Computed values

a BaPtGe3(110) slab (No. 107) was studied in DFT (r2SCAN), where its surface energy σ equals 0.8 J m-2.
Within DFT (r2SCAN), BaTiO3 (Amm2) is found to have a computed band gap of 2.7 eV. In the lab, BaTiO3 (tetragonal, P4mm) shows a band gap of 3.2 eV (approximate).
Within r²SCAN+rVV10, RbCaBi (P4/nmm) is found to have a net magnetization of 0.0 μ_B/atom.
Ba5Pd6 (No. 65) was studied in DFT (r2SCAN), where its enthalpy of formation equals -0.6 eV atom⁻¹.
Within DD-r²SCANH with spin-orbit coupling, Ba2ZrO4 (No. 55) is found to have a computed band gap of 5.4 eV.
Within r²SCAN+rVV10, InSb3Se6 (R3m) is found to have a K0 of 36 GPa.
Within DFT (r2SCAN), Al11O15N (No. 1) is found to have a density ρ of 3.69 g/cm^3, a decomposition energy (negative if stable) of 53 meV atom⁻¹ and an atomization energy per atom of 6.35 eV atom⁻¹.
Within DFT (r2SCAN), Nb3C2 (C2/m) is found to have a net magnetization of 0.0 μ_B/atom.
Ti3Ge2 (No. 127) was studied in DFT (r2SCAN) (remark: the magnetic order is undecided), where its net magnetization equals 0.0 μ_B/atom.
Within DFT (r2SCAN), tetragonal Sr2NiWO6 is found to have an enthalpy of formation of -2.6 eV atom⁻¹.
Within DFT (r2SCAN), Sc2FeGa8 (No. 123) is found to have a V/N of 16 Å3/atom.
Within DFT (r2SCAN), PuNi3-type YNi3 is found to have a G of 60 GPa and a tensile modulus of 157 GPa.
Within DFT (r2SCAN), LaCuOTe (P4/nmm) is found to have an ion-clamped dielectric constant (r²SCAN) of 8.00.
La3Bi2Se (No. 164) was studied in r²SCAN+rVV10, where its G equals 33 GPa and its tensile modulus equals 84 GPa.
Within hybrid DFT (HSE06), RbNa2NbO4 (No. 11) is found to have a computed direct band gap of 5.45 eV.
Tl3ScSe3 (P21/m) was studied in DFT (r2SCAN), where its V/N equals 30 Å3/atom.